Computed values

Crystal  Space group  Case  Functional  Remark  Result
LaPdBiSb  P4/nmm  on the lattice of LaAgBiSb  MACE-MPA-0 (machine-learned potential)  without LO-TO splitting  highest zone-center phonon 127 cm⁻¹
Sr2HfTiO6  P4/mmm  P4/mmm order with 67% unlike pairs  DFT (PBE)  -  volume 13.2 Å³ per atom
PbSnCTe  R3m  -  optB88-vdW  doubtful: it includes the strain energy of another functional's geometry  formation energy 0.74 eV per atom
CSi7  R3  -  DFT (PBE)  -  density of states within about 0.2 eV of the Fermi level 0.131 states/eV per atom
CoAgCu2  P4/mmm  -  r2SCAN+rVV10  -  density of states within about 0.2 eV of the Fermi level 0.418 states/eV per atom; spin polarisation near the Fermi level -44.00 %; largest spin moment on one atom 1.926 μB
rock salt MnO  Fm-3m  -  LDA (VWN)  not the ground state  magnetic moment 2.31 μB per atom
Zr2Ti4NbN7  R-3m  -  PET-MAD-S 1.6 (machine-learned potential)  -  volume 10.5 Å³ per atom
In2AsN  P-4m2  -3% (001) biaxial strain  PBE+D3(BJ)  -  calculated band gap 0.00 eV
Mg2SnSiO6  R3  -  DFT (PBE)  -  electron effective mass 0.38 electron masses
MoRuSi  P-62m  -  PET-OMat-S (machine-learned potential)  without LO-TO splitting  highest zone-center phonon 434 cm⁻¹
C49 HfGe2  -  -  AM05+SOC  -  density of states within about 0.2 eV of the Fermi level 0.278 states/eV per atom
WMoSe2Te2  P3m1  -1% (0001) biaxial strain  rev-vdW-DF2  -  volume 22.6 Å³ per atom